Simulation summary

With r2SCAN+rVV10, we obtain for polar orthorhombic (Pca21) Hf0.25Zr0.75O2 with Ga on 12.5% of the cation sites and compensating vacancies on 3.12% of the O sites (fully relaxed, single Zr21Hf7Ga4O62 SQS) (remark: the polar phase is strongly distorted) an effective coordination number of Ga of 5.1, a mean bond length of gallium atoms of 1.958 Å, an effective coordination number of Zr of 6.4, a mean bond length of zirconium atoms of 2.131 Å, an effective coordination number of Hf of 6.3 and a mean bond length of hafnium atoms of 2.112 Å. With r2SCAN+rVV10, we obtain for layered hexagonal GaN alloyed with Mg and Hf (16.7% and 16.7% of the cation sublattice, respectively), flat layers imposed (εxx = εyy = -2% referred to the wurtzite phase's (0001) plane, one SQS realization, Ga32Mg8Hf8N48) an effective coordination number of Ga of 3.1, a mean bond length of gallium atoms of 1.833 Å, an effective coordination number of Mg of 3.4, a mean bond length of magnesium atoms of 1.951 Å, an effective coordination number of Hf of 4.0 and a mean bond length of hafnium atoms of 2.011 Å. Calculations on zinc blende GaN with Sr on 4.17% of the cation sites and Sn on 4.17% of the cation sites (stress-free, one quasi-random Ga44Sr2Sn2N48 cell) with r2SCAN+rVV10 yield an effective coordination number of Ga of 4.0, a mean bond length of gallium atoms of 1.951 Å, an effective coordination number of Sn of 4.0, a mean bond length of tin atoms of 2.057 Å, an effective coordination number of Sr of 4.0 and a mean bond length of strontium atoms of 2.336 Å. With r2SCAN+rVV10, we obtain for cubic rocksalt (B1) GaN with magnesium and tantalum substituting 4.17% and 2.08% of the cations, respectively (fully relaxed, single Ga45Mg2TaN48 SQS) an effective coordination number of Ga of 6.0, a mean bond length of gallium atoms of 2.106 Å, an effective coordination number of Ta of 6.0, a mean bond length of tantalum atoms of 2.090 Å, an effective coordination number of Mg of 6.0 and a mean bond length of magnesium atoms of 2.186 Å. Calculations on polar orthorhombic (Pca21) Hf0.75Zr0.25O2 with Ga on 12.5% of the cation sites and compensating vacancies on 3.12% of the O sites (fully relaxed, single Hf21Zr7Ga4O62 SQS) with r2SCAN+rVV10 yield an effective coordination number of Ga of 5.1, a mean bond length of gallium atoms of 1.958 Å, an effective coordination number of Hf of 6.3, a mean bond length of hafnium atoms of 2.113 Å, an effective coordination number of Zr of 6.6 and a mean bond length of zirconium atoms of 2.137 Å.